r2SCAN+U run on Mn2MoO4 (space group P4122) finished: largest site-resolved magnetic moment = 4.20 μB, magnetization = 0.27 T, energetic preference for ferromagnetism over the lowest-lying alternative ordering = -44 meV per magnetic atom
PBEsol's harmonic phonons, and in part a learned potential's expansion of a structure that it relaxed and DFT didn't run on trigonal magnesium arsenide finished: band gap zero-point renormalisation (ZPR) = -41 meV, Eg(300 K) − Eg(static) = -44 meV, slope of Eg(T) at T ≈ 300 K = -0.059 meV/K